Simulation summary

| formula | space group | method | result |
|---|---|---|---|
| Rb3YPu2Te6 | C2/m | r2SCAN+rVV10 | minimum Y–Te interatomic distance 3.11 Å; minimum Pu–Te interatomic distance 3.16 Å; minimum Rb–Te interatomic distance 3.62 Å |
| PdNi3Sr2As4 | P-4m2 | r2SCAN | minimum Ni–As interatomic distance 2.41 Å; minimum Pd–As interatomic distance 2.53 Å; minimum Sr–As interatomic distance 3.22 Å |
| CaB4Se7 | Pmn21 | r2SCAN | minimum B–Se interatomic distance 2.04 Å; minimum Ca–Se interatomic distance 3.05 Å |
| Sc6CS5 | C2/m | r2SCAN | minimum Sc–C interatomic distance 2.32 Å; minimum Sc–S interatomic distance 2.58 Å |
| In20Ni11Tb4 | C2/m | r2SCAN | dNN(Ni–Ni) 2.58 Å; minimum Ni–In interatomic distance 2.61 Å; minimum Tb–Ni interatomic distance 3.11 Å; minimum Tb–In interatomic distance 3.14 Å |
| C10H10O3 | P-1 | r2SCAN+rVV10 | minimum H–O interatomic distance 1.02 Å; minimum C–H interatomic distance 1.08 Å; minimum C–O interatomic distance 1.24 Å; dNN(C–C) 1.35 Å |
| Fe25Mo4 | I-43m | r2SCAN | dNN(Fe–Fe) 2.38 Å; minimum Mo–Fe interatomic distance 2.55 Å |
| Co2TlK3F9 | P-3m1 | r2SCAN+U | minimum Co–F interatomic distance 1.99 Å; minimum Tl–F interatomic distance 2.36 Å; minimum K–F interatomic distance 2.82 Å |
| LiSrPdP2 | I-4m2 | r2SCAN | dNN(P–P) 2.25 Å; minimum Li–P interatomic distance 2.51 Å; minimum Pd–P interatomic distance 2.51 Å; minimum Sr–P interatomic distance 3.16 Å |
| V2Cl3F | C2/m | r2SCAN+U+rVV10 | minimum V–F interatomic distance 2.08 Å; minimum V–Cl interatomic distance 2.46 Å |
| LiNaCs2Te2 | Ibam | r2SCAN+rVV10 | minimum Li–Te interatomic distance 2.93 Å; minimum Na–Te interatomic distance 3.10 Å; minimum Cs–Te interatomic distance 3.79 Å |
| PuUK2Te4 | P2/m | r2SCAN+rVV10 | minimum U–Te interatomic distance 3.16 Å; minimum Pu–Te interatomic distance 3.17 Å; minimum K–Te interatomic distance 3.49 Å |
| Au3Sr3Ge2 | Cmcm | r2SCAN | minimum Au–Ge interatomic distance 2.57 Å; minimum Sr–Au interatomic distance 3.19 Å |
| TiZr3Hf3N8 | R-3m | r2SCAN | minimum Ti–N interatomic distance 2.11 Å; minimum Hf–N interatomic distance 2.22 Å; minimum Zr–N interatomic distance 2.27 Å |
| InRhFeZr | F-43m | r2SCAN | minimum Fe–In interatomic distance 2.79 Å; minimum Zr–Fe interatomic distance 2.79 Å; minimum Zr–Rh interatomic distance 2.79 Å |
| SnMnK2Te4 | I-42m | r2SCAN+rVV10 | minimum Sn–Te interatomic distance 2.77 Å; minimum Mn–Te interatomic distance 2.78 Å; dNN(K–K) 3.60 Å |